* rhombohedral Ag2Cr3TaS8 (space group R-3m), neutral silver vacancy defect (Vac(Ag)), 28 atoms per supercell: AM05 electronic density of states near the Fermi level (within about 0.4 eV) 0.348 states/eV per atom, spin polarisation of the electronic states near the Fermi level 70.61 %, total spin magnetic moment of the cell 17.04 Bohr magnetons, largest single-site spin moment (m_max) 2.745 Bohr magnetons
* rhombohedral Hf4Ti3C2N5 (space group R3m): HSE06 hybrid DFT electronic density of states near the Fermi level (within about 0.4 eV) 0.242 states/eV per atom